{"formula": "monoclinic HfO2", "sg": "P21/c", "case": "La on Hf's site next to S on O's site", "xc": "HSE", "remark": "a level of La_Hf–S_O may be missing", "association energy for La_Hf⁻ + S_O²⁺ → (La_Hf–S_O)⁺ (isolated defects minus complex) [eV]": 0.99, "association energy for La_Hf⁻ + S_O⁰ → (La_Hf–S_O)⁻ (isolated defects minus complex) [eV]": 0.44}